| Crystal | Symmetry | System | Theory | Remark | Result |
|---|---|---|---|---|---|
| beta-InSe | P63/mmc | substitutional Sc impurity at the Se site, 1 in 16 | rVV10 | doubtful | net spin moment of the cell 0.111 μB; largest spin moment on one atom 0.053 μB |
| LiCu2TaS4 | P-42m | - | WC | - | electron effective mass 1.08 electron masses |
| Ti4Rh5Al (110) surface | P4/mmm | 6.2 Å film | DFT (PBEsol) | - | work function 4.40 eV |
| NbPd9Ag2 | P4/mmm | neutral Ag-on-Pd antisite (site 2 of 4), 24-atom cell, from the pure elements | DFT (r2SCAN) | - | formation energy -0.13 eV |
| LaYO3 | R-3 | - | MACE-MPA-0 (machine-learned potential) | - | elastic constant C44 45.90 GPa; Poisson's ratio (Hill average) 0.321; longitudinal speed of sound in a polycrystal 5.663 km/s; transverse speed of sound in a polycrystal 2.906 km/s; elastic Debye temperature 381.7 K |
| Gd3CuO6 (110) surface | P-1 | 8.8 Å film | DFT (r2SCAN) | - | ionization energy 5.68 eV |
| TiPtCuAl | F-43m | neutral H at an interstitial site, 32-atom cell | r²SCAN+SOC | - | density of states within about 0.4 eV of the Fermi level 0.310 states/eV per atom |
| Hg2Zn3Se2S2Te | Pm | - | DFT (r2SCAN) | - | mean distance from Se to its 4 nearest neighbours 2.576 Å; mean distance from S to its 4 nearest neighbours 2.486 Å |
| RuCo2Ni2Al5 (11-20) surface | Cm | 4.1 Å film | PBEsol+DMFT | - | calculated band gap 0.00 eV |
| In3GaP3Sb (010) surface | Amm2 | 8.4 Å film | PET-OMat-S (machine-learned potential) | - | surface energy 0.58 J/m² |
| Ta2NbIr | P42/mmc | Pt substituting for Ir, 1 in 8 | DFT (LDA) | - | density of states within about 0.4 eV of the Fermi level 0.699 states/eV per atom |
| BaAuSn3 | I4mm | (100) surface, 10.0 Å film | DFT (PBEsol) | - | work function 3.77 eV |
| H6SeSBr2 | R3m | - | rev-vdW-DF2 | doubtful: it relaxed to a cell whose proportions differ from the given one's by over 8% | bulk modulus 16 GPa |
| Rb2TeCl6 | I4/m | - | DFT (PBEsol) | - | bulk modulus 11 GPa |
| Ni3Bi2Se2 | I213 | neutral vacant Se site, 28-atom cell | PBEsol+DMFT | - | largest lasting moment of a d shell in the paramagnet 0.059 μB; largest instantaneous moment of a d shell 0.989 μB |
| MgB7 | Imma | substitutional Sn impurity at the B site (site 5 of 5), 1 in 56 | hybrid DFT (HSE06) | - | substitution energy 7.00 eV |
| BaAgSb | P-6m2 | substitutional Bi impurity at the Sb site (site 2 of 2), 1 in 12 | hybrid DFT (HSE06) | doubtful: it includes the strain energy of another functional's geometry | substitution energy 0.39 eV |
| Ca3Pd2Ga3Ge | P31m | neutral vacant Ga site, 27-atom cell, from the pure elements | hybrid DFT (HSE06) | doubtful: it includes the strain energy of another functional's geometry | formation energy 1.06 eV |
| Au2Cu (10-10) surface | P-62m | 13.0 Å film | DFT (PBEsol) | - | calculated band gap 0.00 eV |
| ThCr2Si2-type SrCo2Si2 (100) surface | I4/mmm | 5.8 Å film | BLYP | - | calculated band gap 0.00 eV |
| Ba2LaRuO6 | R-3 | substitutional C impurity at the O site, 1 in 18 | hybrid DFT (HSE06) | not the ground state | substitution energy 5.92 eV |
| ZnHgSSe | Cc | - | DFT (PBEsol) | doubtful: the gap is so narrow that the bands may be inverted | electron effective mass 0.03 electron masses |
| LaBiO2Te | I4mm | Pb substituting for Bi, 1 in 5 | DFT (PBEsol) | - | substitution energy 0.32 eV |
| Sc2Cu2Zn3 | C2/m | substitutional Al impurity at the Zn site (12-fold site), 1 in 12 | DFT (PBEsol) | - | density of states within about 0.4 eV of the Fermi level 0.604 states/eV per atom |
| tetradymite-type Bi2Te2Se | R-3m | C substituting for Se, 1 in 7 | r²SCAN+D3(BJ) | - | lattice constant a 4.256 Å; lattice constant c 30.44 Å; mean distance from the doped site to its 6 nearest neighbours 2.749 Å; change in volume per atom -3.811 % |
| Y4Bi3 | I-43d | neutral Bi-on-Y antisite, 28-atom cell, Y-rich | DFT (LDA) | doubtful: it includes the strain energy of another functional's geometry | formation energy 3.47 eV |
| Ga9NAs8 | P31m | neutral As self-interstitial, 36-atom cell, from the pure elements | r²SCAN+D3(BJ) | doubtful: it includes the strain energy of another functional's geometry | formation energy 1.99 eV |
| Ta5Co | C2/m | (100) surface, 14.4 Å film | DFT (PBEsol) | - | mean distance to the nearest neighbour 2.672 Å; distance between the film's outermost nuclei 12.50 Å; shortest distance between two atoms 2.563 Å |
| Ag2Cu7 | P-31m | - | HSE12s | - | density of states within about 0.4 eV of the Fermi level 0.259 states/eV per atom |
| Ba2NbSnO6 | Fm-3m | - | DFT (r2SCAN) | - | volume 14.9 Å³ per atom |
| GeS2 | Fdd2 | substitutional Ti impurity at the Ge site (site 1 of 2), 1 in 12 | DFT (r2SCAN) | doubtful: the reference from which the result counts may be unsound | change in volume per atom -5.204 % |
| Co2NiCu | I-4m2 | - | DFT (r2SCAN) | - | density of states within about 0.4 eV of the Fermi level 0.830 states/eV per atom; spin polarisation near the Fermi level -68.02 %; largest spin moment on one atom 2.094 μB |